Computed values

an optimally tuned hybrid (PBE-based) gives SrGeN₂ (space group I4̄2d) a tuned share of exact exchange at short range of 19.6 % and a spread of the Wannier function that it's tuned on of 1.83 Å².
an optimally tuned hybrid (PBE-based) gives Li₂SrGeS₄ (space group I4̄2m) a tuned share of exact exchange at short range of 33.1 % and a spread of the Wannier function that it's tuned on of 2.14 Å².
an optimally tuned hybrid (PBE-based) predicts that BaAg₂GeS₄ (space group I222) has a tuned share of exact exchange at short range of 27.9 % and a spread of the Wannier function that it's tuned on of 2.30 Å².
an optimally tuned hybrid (PBE-based) gives Li₄CuGa₂SbS₈ (space group P4̄2m) a tuned share of exact exchange at short range of 34.6 % and a spread of the Wannier function that it's tuned on of 1.86 Å².
an optimally tuned hybrid (PBE-based) predicts that ordered BaZr₀.₅Ti₀.₅S₃ (space group Pc) has a tuned share of exact exchange at short range of 24.1 % and a spread of the Wannier function that it's tuned on of 2.75 Å².
an optimally tuned hybrid (PBE-based) predicts that In₂SiO₄F₂ (space group Pnma) has a tuned share of exact exchange at short range of 30.4 % and a spread of the Wannier function that it's tuned on of 0.90 Å².
an optimally tuned hybrid (PBE-based) predicts that Ba₂ThZrO₆ (space group P2₁/c) has a tuned share of exact exchange at short range of 24.3 % and a spread of the Wannier function that it's tuned on of 1.48 Å².
an optimally tuned hybrid (PBE-based) gives Ba₃Sc₂O₅F₂ (space group I4/mmm) a tuned share of exact exchange at short range of 24.9 % and a spread of the Wannier function that it's tuned on of 1.64 Å².
an optimally tuned hybrid (PBE-based) predicts that α-gallium germanium telluride has a tuned share of exact exchange at short range of 25.8 % and a spread of the Wannier function that it's tuned on of 2.48 Å².
an optimally tuned hybrid (PBE-based) gives In₄S₃Cl₃ (space group P3̄1m) a tuned share of exact exchange at short range of 31.7 % and a spread of the Wannier function that it's tuned on of 2.84 Å².
an optimally tuned hybrid (PBE-based) gives BiMg₂TaO₆ (space group R3) a tuned share of exact exchange at short range of 24.4 % and a spread of the Wannier function that it's tuned on of 1.02 Å².
an optimally tuned hybrid (PBE-based) gives luzonite Ga3AlAs4 (space group P-43m) a tuned share of exact exchange at short range of 26.7 % and a spread of the Wannier function that it's tuned on of 3.49 Å².
an optimally tuned hybrid (PBE-based) gives chalcopyrite CuBSe₂ a tuned share of exact exchange at short range of 26.2 % and a spread of the Wannier function that it's tuned on of 3.73 Å².
an optimally tuned hybrid (PBE-based) predicts that Tl2TiO3 (space group Pnma) has a tuned share of exact exchange at short range of 19.0 % and a spread of the Wannier function that it's tuned on of 1.70 Å².
an optimally tuned hybrid (PBE-based) gives Sr₈Ag₇Cu(AsO₄)₈ (space group C2) a tuned share of exact exchange at short range of 34.7 % and a spread of the Wannier function that it's tuned on of 0.89 Å².
an optimally tuned hybrid (PBE-based) gives ZnSiAs₂ (zinc silicon diarsenide) (space group P4̄2c) a tuned share of exact exchange at short range of 27.4 % and a spread of the Wannier function that it's tuned on of 3.20 Å².
an optimally tuned hybrid (PBE-based) predicts that Pt₃GeO₈ (space group C2/m) has a tuned share of exact exchange at short range of 21.6 % and a spread of the Wannier function that it's tuned on of 0.83 Å².
an optimally tuned hybrid (PBE-based) predicts that ordered Ga₀.₅Al₀.₅Te (space group Cmc2₁) has a tuned share of exact exchange at short range of 31.3 % and a spread of the Wannier function that it's tuned on of 3.36 Å².
an optimally tuned hybrid (PBE-based) predicts that pyrochlore yttrium digermanate has a tuned share of exact exchange at short range of 26.3 % and a spread of the Wannier function that it's tuned on of 1.01 Å².
an optimally tuned hybrid (PBE-based) predicts that Ca2Cd15Al2Si6O32 (space group P-1) has a tuned share of exact exchange at short range of 29.1 % and a spread of the Wannier function that it's tuned on of 1.00 Å².
an optimally tuned hybrid (PBE-based) predicts that TlAgCd₂Se₂S₂ (space group Fmm2) has a tuned share of exact exchange at short range of 28.6 % and a spread of the Wannier function that it's tuned on of 6.66 Å².
an optimally tuned hybrid (PBE-based) predicts that Y₂HfS₅ (space group Pnma) has a tuned share of exact exchange at short range of 26.4 % and a spread of the Wannier function that it's tuned on of 2.47 Å².
an optimally tuned hybrid (PBE-based) gives Ca₃CuGa₂P₃S (space group R3m) a tuned share of exact exchange at short range of 21.4 % and a spread of the Wannier function that it's tuned on of 3.41 Å².
an optimally tuned hybrid (PBE-based) gives HgZnBeTe₃ (space group C222₁) a tuned share of exact exchange at short range of 31.2 % and a spread of the Wannier function that it's tuned on of 4.05 Å².
an optimally tuned hybrid (PBE-based) predicts that Y₂Se₃ (diyttrium triselenide) (space group R3̄m) has a tuned share of exact exchange at short range of 36.2 % and a spread of the Wannier function that it's tuned on of 2.63 Å².
an optimally tuned hybrid (PBE-based) gives Tl₆W₂TeO₁₈ (space group P321) a tuned share of exact exchange at short range of 17.4 % and a spread of the Wannier function that it's tuned on of 1.14 Å².
an optimally tuned hybrid (PBE-based) gives W₂SiS₆ (space group P2) a tuned share of exact exchange at short range of 6.9 % and a spread of the Wannier function that it's tuned on of 4.30 Å².
an optimally tuned hybrid (PBE-based) gives Mg2ZnO3 (space group I4/mmm) a tuned share of exact exchange at short range of 32.7 % and a spread of the Wannier function that it's tuned on of 0.88 Å².
an optimally tuned hybrid (PBE-based) gives Cs3Cu3Sb2O8 (space group R-3m) a tuned share of exact exchange at short range of 27.9 % and a spread of the Wannier function that it's tuned on of 1.18 Å².
an optimally tuned hybrid (PBE-based) gives Li₂CdSiTe₂S₂ (space group C2) a tuned share of exact exchange at short range of 36.9 % and a spread of the Wannier function that it's tuned on of 2.88 Å².
an optimally tuned hybrid (PBE-based) gives NaCa₃AlAs₂Se₂ (space group C2/c) a tuned share of exact exchange at short range of 31.7 % and a spread of the Wannier function that it's tuned on of 3.05 Å².
an optimally tuned hybrid (PBE-based) gives 1T-hafnium(IV) sulfide a tuned share of exact exchange at short range of 27.7 % and a spread of the Wannier function that it's tuned on of 2.36 Å².